{"formula": "gas-phase reaction GaH3(NMe3) → GaH3 + NMe3", "xc": "PBE0-D3(BJ)", "Ga-N distance to the leaving ligand in the reactant [Å]": 2.137, "total Wiberg-Mayer bond order to the leaving ligand": 0.43, "relaxed force constant of the bond that breaks [N/m]": 95, "Bader charge on the leaving ligand in the reactant [e]": 0.11, "electronic dissociation energy to unrelaxed fragments [kJ/mol]": 132}
{"formula": "gas-phase reaction GaMe2(hmds) → GaMe2 + hmds", "case": "hmds: bis(trimethylsilyl)amido", "xc": "PBE0-D3(BJ)", "Ga-N distance to the leaving ligand in the reactant [Å]": 1.864, "total Wiberg-Mayer bond order to the leaving ligand": 0.85, "relaxed force constant of the bond that breaks [N/m]": 279, "Bader charge on the leaving ligand in the reactant [e]": -0.60, "electronic dissociation energy to unrelaxed fragments [kJ/mol]": 412}